DFT results

According to HSE06, Ni substituting for Fe in Nb2FePd in P4/mmm (25% Ni) has a D(E) averaged from about 0.4 eV below to about 0.4 eV above E_F of 0.673 states/eV per atom.
According to r²SCAN, Lu at the Zr position (Lu_Zr) in cubic zirconium(III) nitride (1-in-27 replacement) has a D(E) averaged from about 0.4 eV below to about 0.4 eV above E_F of 0.301 states/eV per atom.
At the HSEsol level, As at the Bi position (As_Bi) in indium monobismuthide in P4/nmm, No. 129 (1-in-16 replacement) shows a D(E) averaged from about 0.4 eV below to about 0.4 eV above E_F of 0.239 states/eV per atom.
According to r²SCAN, inverse perovskite La₃InO has a D(E) averaged from about 0.4 eV below to about 0.4 eV above E_F of 0.668 states/eV per atom.
At the vdW-DF3-opt2 level, Nb1 Pt1 Rh2 in P4/mmm, No. 123 shows a D(E) averaged from about 0.4 eV below to about 0.4 eV above E_F of 0.591 states/eV per atom.
At the HSE12s level, Sn substituting for As (site 4 of 4) in In6AlP3As4 in Cm (1 in 12) shows a D(E) averaged from about 0.4 eV below to about 0.4 eV above E_F of 0.350 states/eV per atom.
At the PBEsol level, Se1 Te7 V9 in P1, No. 1 (remark: doubtful: the cells may differ in a second way, such as a distortion that only some of them made, so their differences needn't come from the stated change) shows a D(E) averaged from about 0.4 eV below to about 0.4 eV above E_F of 0.703 states/eV per atom and a mixing enthalpy with respect to P1 V₉Se₈ and P1 V₉Te₈ of 7.143 meV atom⁻¹.
At the AM05 level, Li at the Mg position (Li_Mg) (next to 1 Bi, 1 In and 10 Mg) in Bi1 In1 Mg14 in P6̄m2, No. 187 (1-in-42 replacement) (remark: doubtful) shows a D(E) averaged from about 0.4 eV below to about 0.4 eV above E_F of 0.419 states/eV per atom.
At the PBEsol level, a neutral vacancy on the Ge sublattice (V_Ge) (site 5 of 7) in C4 Ge7 Si3 in Cm, No. 8 (supercell size: 42 atoms) shows a D(E) averaged from about 0.4 eV below to about 0.4 eV above E_F of 0.194 states/eV per atom.
At the r2SCAN+rVV10 level, Si at the Al position (Si_Al) (site 2 of 3) in Al6 Mn1 in Cmcm, No. 63 (doped with 4.17% silicon) shows a D(E) averaged from about 0.4 eV below to about 0.4 eV above E_F of 0.304 states/eV per atom.
According to r²SCAN, Ni at the Cu position (Ni_Cu) in Co1 Cu1 Fe1 Ge2 in P2/c, No. 13 (1-in-6 replacement) has a D(E) averaged from about 0.4 eV below to about 0.4 eV above E_F of 0.577 states/eV per atom.
At the LDA (VWN) level, L12 TiPt₃ in Pm3̄m, No. 221 shows a D(E) averaged from about 0.4 eV below to about 0.4 eV above E_F of 0.811 states/eV per atom.
According to HISS, a neutral B interstitial (Bᵢ) in Cu1 Mg1 Pd2 in P4/mmm, No. 123 (supercell size: 32 atoms) has a D(E) averaged from about 0.4 eV below to about 0.4 eV above E_F of 0.185 states/eV per atom.
According to PBEsol, Co substituting for Ir (site 2 of 2) in RuIr3 in I4/mmm (1 in 24) has a D(E) averaged from about 0.4 eV below to about 0.4 eV above E_F of 0.904 states/eV per atom, a spin polarization near the Fermi level of -0.82 %, a net μ_spin per cell of 1.617 μB and a maximum spin magnetic moment on a single atom of 1.147 μB.
At the LDA (VWN) level, Cu5 Sc1 in F4̄3m, No. 216 shows a D(E) averaged from about 0.4 eV below to about 0.4 eV above E_F of 0.537 states/eV per atom.
At the PBEsol level, B2 PdCu in Pm3̄m, No. 221 shows a D(E) averaged from about 0.4 eV below to about 0.4 eV above E_F of 1.136 states/eV per atom.
At the OFR2 level, ZrIrP in Pnma shows a D(E) averaged from about 0.4 eV below to about 0.4 eV above E_F of 0.245 states/eV per atom.
According to r2SCAN+D3(BJ)-ATM, a neutral O interstitial (Oᵢ) in Bi3 Pd12 Zr1 in P4/mmm, No. 123 (supercell size: 32 atoms) has a D(E) averaged from about 0.4 eV below to about 0.4 eV above E_F of 0.475 states/eV per atom.
According to optB88-vdW, a neutral H interstitial (Hᵢ) in Si5 Sr3 in P31m, No. 157 (supercell size: 24 atoms) has a D(E) averaged from about 0.4 eV below to about 0.4 eV above E_F of 0.315 states/eV per atom.
At the r2SCAN+SOC level, Zn at the Al position (Zn_Al) (next to 6 Al, 1 Cu, 1 Pt and 4 W) in Al10 Cu1 Pt1 W4 in Fmmm, No. 69 (1-in-20 replacement) shows a D(E) averaged from about 0.4 eV below to about 0.4 eV above E_F of 0.333 states/eV per atom.
At the vdW-DF3-opt2 level, B4 In1 P3 Sb2 in Cm, No. 8 shows a D(E) averaged from about 0.4 eV below to about 0.4 eV above E_F of 0.098 states/eV per atom.
According to r2SCAN+SOC, a neutral Ar interstitial (Arᵢ) in Ca1 Cu2 Sr2 in P4/mbm, No. 127 (supercell size: 30 atoms) has a D(E) averaged from about 0.4 eV below to about 0.4 eV above E_F of 0.663 states/eV per atom.
At the PBEsol level, calcium subnitride in R3̄m, No. 166 shows a D(E) averaged from about 0.4 eV below to about 0.4 eV above E_F of 0.309 states/eV per atom.
According to vdW-DF3-opt2, Te at the Se position (Te_Se) (next to 4 Rh) in Ag1 Rh5 Se8 in F4̄3m, No. 216 (doped with 3.12% tellurium) has a D(E) averaged from about 0.4 eV below to about 0.4 eV above E_F of 0.544 states/eV per atom.